DFT results

Compound  System  Method  Remark  Result
GaN (space group P63mc) doped with 2.7×10²¹ cm⁻³ As (6.25% of the N sublattice)  periodic charge-neutral doping, pristine r2SCAN lattice constants, SOC not included  r²SCAN  not checked against measurements; the valence band edge is ill-defined  calculated lowest in-gap IB mean energy, E − E_VBM 0.19 eV; calculated minimum energy of the lowest impurity band in the band gap, measured from the valence band maximum -0.11 eV; calculated E_top − E_VBM of the lowest in-gap impurity band 1.18 eV; occupation of the lowest impurity band in the band gap 100 %; localization on As of the lowest impurity band in the gap 26 %; As-neighbor fraction of the lowest IB in the gap 20 %
Tl-doped 4H-SiC (P6₃mc, 3.0×10²¹ cm⁻³, 6.25% of C sites substituted)  neutral impurity under periodic boundary conditions, hexagonal-layer site surrounded by 4 Si, site-symmetry group 3m, cell held at the undoped r2SCAN lattice, without spin-orbit coupling  LAK on r²SCAN geometries  not checked against measurements; the structure may be peculiar to so small a cell; another form is close in energy, and other methods may prefer it  calculated lowest in-gap IB mean energy, E − E_VBM 0.34 eV; calculated minimum energy of the lowest impurity band in the band gap, measured from the valence band maximum -0.06 eV; calculated E_top − E_VBM of the lowest in-gap impurity band 0.65 eV; occupation of the lowest impurity band in the band gap 100 %; localization on Tl of the lowest impurity band in the gap 16 %; Tl-neighbor fraction of the lowest IB in the gap 30 %
GaN (space group P63mc) doped with 1.2×10²¹ cm⁻³ Sb (2.78% of the N sublattice)  periodic charge-neutral doping, pristine r2SCAN lattice constants, SOC not included  TASK on r²SCAN geometries  not checked against measurements  calculated lowest in-gap IB mean energy, E − E_VBM 0.74 eV; calculated minimum energy of the lowest impurity band in the band gap, measured from the valence band maximum 0.43 eV; calculated E_top − E_VBM of the lowest in-gap impurity band 1.36 eV; occupation of the lowest impurity band in the band gap 100 %; localization on Sb of the lowest impurity band in the gap 38 %; Sb-neighbor fraction of the lowest IB in the gap 18 %
In2O3 (Ia-3) with I on 1.04% of the O sites (4.8×10²⁰ cm⁻³)  periodic array of neutral dopants, at the undoped r2SCAN lattice, no spin-orbit coupling  TASK on r²SCAN geometries  not checked against measurements  calculated lowest in-gap IB mean energy, E − E_VBM 0.07 eV; calculated minimum energy of the lowest impurity band in the band gap, measured from the valence band maximum 0.06 eV; calculated E_top − E_VBM of the lowest in-gap impurity band 0.090 eV; occupation of the lowest impurity band in the band gap 100 %; localization on I of the lowest impurity band in the gap 16 %; I-neighbor fraction of the lowest IB in the gap 3 %